Computed values

Within PBEsol ΔSCF on r2SCAN+rVV10 geometries, a B atom (bonded to 3 H, and to 3 Rh of the surface) of intact adsorbed BH3 on bare Rh(111) (coverage 1.01 per nm²) (remark: its lab check passed, but had no case like this) is found to have a core-level B 1s binding energy (from the Fermi level, calibrated to one measured line) of 189.08 eV.